BiTiBaNaO6 (#216), (001) biaxial strain, ε = +0.5% by DD-RSH-CAM => theoretical band-gap energy 3.07 eV
Al2PtTa4Nb (#6) by HSEsol+SOC => theoretical band-gap energy 0.00 eV
Ni2TiHfSi2 (#38), (001) biaxial strain, ε = -1.5% by DFT (LDA) => theoretical band-gap energy 0.00 eV
Cd2Pb4Se3Te3 (#8), 1.5 GPa by DFT-PBEsol => theoretical band-gap energy 0.22 eV